Calculated properties

| formula | space group | method | result |
|---|---|---|---|
| hexagonal Al3MnHf3Si2 | P-62m, #189 | r²SCAN | elastic stiffness constant C11 231 GPa; elastic stiffness constant C12 76.6 GPa; elastic stiffness constant C13 92.4 GPa; elastic stiffness constant C33 243 GPa; elastic stiffness constant C44 122 GPa |
| monoclinic Ga2TeSeS | Cc, #9 | r2SCAN+rVV10 | elastic stiffness constant C46 -1.3 GPa |
| monoclinic SnBa2Te3 | C2/c, #15 | r2SCAN+rVV10 | elastic stiffness constant C11 69.1 GPa; elastic stiffness constant C12 7.4 GPa; elastic stiffness constant C13 25.4 GPa; elastic stiffness constant C22 70.8 GPa; elastic stiffness constant C23 6.5 GPa; elastic stiffness constant C33 66.7 GPa |
| Hf3Mn2Co | Pmmm | r²SCAN | elastic stiffness constant C11 255 GPa; elastic stiffness constant C12 85.8 GPa; elastic stiffness constant C13 67.8 GPa; elastic stiffness constant C22 220 GPa; elastic stiffness constant C23 79.4 GPa; elastic stiffness constant C33 238 GPa |
| monoclinic TiSe2O6 | P21/c, #14 | r²SCAN | elastic stiffness constant C46 30.4 GPa |
| hexagonal MnCsI3 | P63/mmc, #194 | r2SCAN+U+rVV10 | elastic stiffness constant C11 30.6 GPa; elastic stiffness constant C12 10.3 GPa; elastic stiffness constant C13 6.0 GPa; elastic stiffness constant C33 34.9 GPa; elastic stiffness constant C44 1.6 GPa |
| SrNi2In | Pmma | r²SCAN | elastic stiffness constant C11 109 GPa; elastic stiffness constant C12 58.6 GPa; elastic stiffness constant C13 20.7 GPa; elastic stiffness constant C22 125 GPa; elastic stiffness constant C23 31.3 GPa; elastic stiffness constant C33 84.4 GPa |
| monoclinic Mn12Zr | C2, #5 | r²SCAN | elastic stiffness constant C46 -2.8 GPa |
| monoclinic NiZnAgF6 | C2/c, #15 | r2SCAN+U | elastic stiffness constant C11 141 GPa; elastic stiffness constant C12 76.0 GPa; elastic stiffness constant C13 66.6 GPa; elastic stiffness constant C22 115 GPa; elastic stiffness constant C23 60.3 GPa; elastic stiffness constant C33 81.7 GPa |
| monoclinic RhCuCa3O6 | C2/c, #15 | r²SCAN | elastic stiffness constant C44 54.8 GPa; elastic stiffness constant C55 72.8 GPa; elastic stiffness constant C66 54.5 GPa; elastic stiffness constant C15 16.3 GPa; elastic stiffness constant C25 -4.6 GPa; elastic stiffness constant C35 -5.8 GPa |
| CoRhAs6 | C2/m | r²SCAN | elastic stiffness constant C11 240 GPa; elastic stiffness constant C12 54.8 GPa; elastic stiffness constant C13 74.3 GPa; elastic stiffness constant C22 253 GPa; elastic stiffness constant C23 63.9 GPa; elastic stiffness constant C33 245 GPa |
| triclinic CsGeTaS5 | P-1, #2 | r2SCAN+rVV10 | elastic stiffness constant C44 19.5 GPa; elastic stiffness constant C55 16.8 GPa; elastic stiffness constant C66 6.7 GPa; elastic stiffness constant C14 -4.3 GPa; elastic stiffness constant C15 5.2 GPa; elastic stiffness constant C16 0.4 GPa |
| monoclinic ScAuBaTe3 | P21/m, #11 | r2SCAN+rVV10 | elastic stiffness constant C46 -2.5 GPa |
| YSc2MgZn4 | R-3m | r²SCAN | elastic stiffness constant C11 126 GPa; elastic stiffness constant C12 36.9 GPa; elastic stiffness constant C13 51.8 GPa; elastic stiffness constant C33 101 GPa; elastic stiffness constant C44 36.2 GPa; elastic stiffness constant C14 -18.0 GPa |
| orthorhombic Mo2Na2O7 | Cmce, #64 | r²SCAN | elastic stiffness constant C11 170 GPa; elastic stiffness constant C12 37.4 GPa; elastic stiffness constant C13 28.0 GPa; elastic stiffness constant C22 76.5 GPa; elastic stiffness constant C23 24.1 GPa; elastic stiffness constant C33 68.4 GPa |
| monoclinic Sr3P3N7 | P2/c, #13 | r²SCAN | elastic stiffness constant C46 -11.9 GPa |
| hexagonal InAgMg6 | P-6m2, #187 | r²SCAN | elastic stiffness constant C11 78.6 GPa; elastic stiffness constant C12 30.6 GPa; elastic stiffness constant C13 34.1 GPa; elastic stiffness constant C33 82.2 GPa; elastic stiffness constant C44 28.7 GPa |
| Sr3Mg2Ag7 | R-3m | r²SCAN | elastic stiffness constant C11 71.0 GPa; elastic stiffness constant C12 41.7 GPa; elastic stiffness constant C13 37.6 GPa; elastic stiffness constant C33 85.9 GPa; elastic stiffness constant C44 17.0 GPa; elastic stiffness constant C14 3.7 GPa |
| trigonal MnBaP2S8 | P-3, #147 | r²SCAN | elastic stiffness constant C15 -4.0 GPa |
| orthorhombic Ti2YSi4 | Immm, #71 | r²SCAN | elastic stiffness constant C44 76.8 GPa; elastic stiffness constant C55 58.1 GPa; elastic stiffness constant C66 104 GPa |
| orthorhombic CuY2KS4 | Cmcm, #63 | r²SCAN | elastic stiffness constant C44 27.1 GPa; elastic stiffness constant C55 33.0 GPa; elastic stiffness constant C66 44.5 GPa |
| monoclinic Ga2Sr3 | C2/c, #15 | r²SCAN | elastic stiffness constant C46 3.5 GPa |
| tetragonal Zn2AgNb | P4/mmm, #123 | r²SCAN | elastic stiffness constant C11 221 GPa; elastic stiffness constant C12 79.5 GPa; elastic stiffness constant C13 105 GPa; elastic stiffness constant C33 160 GPa; elastic stiffness constant C44 85.5 GPa; elastic stiffness constant C66 25.5 GPa |
| triclinic C10H15N3OS | P-1, #2 | r2SCAN+rVV10 | elastic stiffness constant C24 -7.6 GPa; elastic stiffness constant C25 -1.2 GPa; elastic stiffness constant C26 4.3 GPa; elastic stiffness constant C34 -3.8 GPa; elastic stiffness constant C35 2.2 GPa; elastic stiffness constant C36 -1.5 GPa |